Task: estimate the DFT-LDA result for wolframite-type nickel molybdate (ferromagnetic alignment).
Answer: total magnetic moment per atom 0.25 Bohr magnetons per atom

Task: estimate the HISS result for GdCoPbSi2 [Fmm2, #42].
Answer: total magnetic moment per atom 1.40 Bohr magnetons per atom

Q: What does DFT (PBEsol) give for MnPtNiSn [F-43m, #216] (P = 4 GPa)?
A: The total magnetic moment per atom is 1.00 Bohr magnetons per atom.

Task: estimate the BEEF-vdW result for DyCuPb [F-43m, #216].
Answer: total magnetic moment per atom 1.59 Bohr magnetons per atom

Q: What does HLE17 give for Sr2CuN2O8 [C2/m, #12]?
A: The total magnetic moment per atom is 0.08 Bohr magnetons per atom.

Task: estimate the DFT (PBEsol) result for Ru7Si2O12 [C2/c, #15] (in the Fe7Si2O12 lattice).
Answer: total magnetic moment per atom 0.02 Bohr magnetons per atom

Q: What does HISS give for Ti2NbMoSe8 [Cm, #8] ((100) biaxial strain, ε = +1.5%)?
A: The total magnetic moment per atom is 0.08 Bohr magnetons per atom.

Task: estimate the BLYP result for CrAu3 [P63/mmc] (spins parallel).
Answer: total magnetic moment per atom 1.08 Bohr magnetons per atom

Q: What does BEEF-vdW give for La3Fe2Ge4 [C2/m, #12]?
A: The total magnetic moment per atom is 0.13 Bohr magnetons per atom.

Q: What does r2SCAN meta-GGA give for Ti2CoAl5 [P4/mmm, #123] (P = 4.5 GPa)?
A: The total magnetic moment per atom is 0.18 Bohr magnetons per atom.

Task: estimate the r2SCAN meta-GGA result for Fe3Ir [P4/mmm].
Answer: total magnetic moment per atom 2.39 Bohr magnetons per atom

Task: estimate the DFT-LDA result for Ag2Sb2MnTe6 [C2/m].
Answer: total magnetic moment per atom 0.32 Bohr magnetons per atom